PBEsol gives tetragonal ScZrRuAu (space group No. 99) a minimum optical phonon frequency ω_min at the Γ point (imaginary modes negative) of 86.78 1/cm.
HSE06 gives trigonal RhPt2Ga2 (space group No. 164) a minimum optical phonon frequency ω_min at the Γ point (imaginary modes negative) of 100.7 1/cm.
PET-OMat-S (machine-learned potential) predicts that Hf3NbC2Si2 (space group P3m1) has a minimum optical phonon frequency ω_min at the Γ point (imaginary modes negative) of 68.01 1/cm.
PET-MAD-S 1.6 (machine-learned potential) predicts that tetragonal SrCd4 (space group No. 139) (remark: doubtful: it relaxed to a cell whose proportions differ from the given one's by over 8%) has a minimum optical phonon frequency ω_min at the Γ point (imaginary modes negative) of 42.85 1/cm.
r²SCAN gives Al5PAs4 (space group I-4) a minimum optical phonon frequency ω_min at the Γ point (imaginary modes negative) of 123.3 1/cm, a mean phonon thermal conductivity κ_ph at a temperature of 300 K of 54.37 W/m-K, an in-plane (⊥ c) lattice thermal conductivity at 300 K of 54.85 W/m-K, a lattice thermal conductivity κ_L along c at 300 K of 53.42 W/m-K and a mean phonon thermal conductivity κ_ph at 300 K, excluding phonon-isotope scattering of 54.37 W/m-K.
SevenNet-0 (machine-learned potential) predicts that trigonal LaZrNi2Ge2 (space group No. 164) has a minimum optical phonon frequency ω_min at the Γ point (imaginary modes negative) of 74.65 1/cm.
HSE06 predicts that PdAlO2 (space group R-3m) has a minimum optical phonon frequency ω_min at the Γ point (imaginary modes negative) of 184.8 1/cm.
r²SCAN predicts that orthorhombic Rb2PdO2 (space group No. 71) has a minimum optical phonon frequency ω_min at the Γ point (imaginary modes negative) of 66.52 1/cm, a mean phonon thermal conductivity κ_ph at a temperature of 300 K of 5.692 W/m-K and a mean phonon thermal conductivity κ_ph at 300 K, excluding phonon-isotope scattering of 5.770 W/m-K.
PET-MAD-S 1.6 (machine-learned potential) predicts that trigonal In2Ga2PAs3 (space group No. 156) (under 4 GPa) has a minimum optical phonon frequency ω_min at the Γ point (imaginary modes negative) of 37.72 1/cm.
r²SCAN predicts that tetragonal AgYS2 (space group No. 141) has a minimum optical phonon frequency ω_min at the Γ point (imaginary modes negative) of -31.27 1/cm, an orientationally averaged electronic relative permittivity ε_r,∞ of 6.868, a directionally averaged long-wavelength refractive index of 2.621 and a birefringence Δn (n_e − n_o) of -0.188.
CAM-B3LYP gives orthorhombic SnO2 (space group No. 61) (ε_biax = +0.5% in the (001) plane) (remark: doubtful: this method may have relaxed the cell to another structure than the given one) a minimum optical phonon frequency ω_min at the Γ point (imaginary modes negative) of 75.93 1/cm.
vdW-DF3-opt1 gives HfNb2 (space group P-6m2) a minimum optical phonon frequency ω_min at the Γ point (imaginary modes negative) of -94.95 1/cm.
r²SCAN gives rhombohedral MnSnO3 (space group No. 148) (at the lattice parameters of MgSnO3) a minimum optical phonon frequency ω_min at the Γ point (imaginary modes negative) of 147.4 1/cm.
PET-OMat-S (machine-learned potential) gives trigonal Sn2Ge5Si (space group No. 156) (uniaxial [0001] strain of +3%, laterally clamped) a minimum optical phonon frequency ω_min at the Γ point (imaginary modes negative) of 39.94 1/cm.
EAM (force field) gives TiMo7 (space group Cmmm) a minimum optical phonon frequency ω_min at the Γ point (imaginary modes negative) of 153.7 1/cm.
HSE06 predicts that monoclinic Cu2Ga2STe3 (space group No. 5) ([100]–[010] shear strain: +5.4%) has a minimum optical phonon frequency ω_min at the Γ point (imaginary modes negative) of 60.96 1/cm.
rVV10 predicts that monoclinic I (space group No. 13) (ε_biax = -2% in the (001) plane) has a minimum optical phonon frequency ω_min at the Γ point (imaginary modes negative) of 25.34 1/cm.
PET-MAD-S 1.6 (machine-learned potential) predicts that hexagonal Ti2CSi (space group No. 194) has a minimum optical phonon frequency ω_min at the Γ point (imaginary modes negative) of 121.1 1/cm.
SG4 gives TaRh (space group P4/mmm) a minimum optical phonon frequency ω_min at the Γ point (imaginary modes negative) of 141.5 1/cm.
r²SCAN predicts that cubic Y3SiC (space group No. 221) has a minimum optical phonon frequency ω_min at the Γ point (imaginary modes negative) of 122.5 1/cm.
HSE06 gives orthorhombic Cu2ZnSiS2Se2 (space group No. 42) (biaxially strained by -3% in the (001) plane, cell otherwise fixed) a minimum optical phonon frequency ω_min at the Γ point (imaginary modes negative) of 67.36 1/cm.
SevenNet-l3i5 (machine-learned potential) predicts that tetragonal Ti2PtIn (space group No. 123) has a minimum optical phonon frequency ω_min at the Γ point (imaginary modes negative) of 51.64 1/cm.
PET-OMAD-S (machine-learned potential) gives La5C (space group R-3m) a minimum optical phonon frequency ω_min at the Γ point (imaginary modes negative) of -51.69 1/cm.
r²SCAN predicts that tetragonal YAlO2S (space group No. 99) has a minimum optical phonon frequency ω_min at the Γ point (imaginary modes negative) of 207.9 1/cm.